Simulation summary

## amorphous InGaZnO4 of low density (5.24 g/cm³), O atom (bonded to 2 In and 1 Ga at 1.89 to 2.14 Å), defect-free, quenched sample 1
HSE06 on r2SCAN geometries results
remark: such values missed their lab check; a learned potential made the glass
NQCC C_Q for ¹⁷O: 5.11 MHz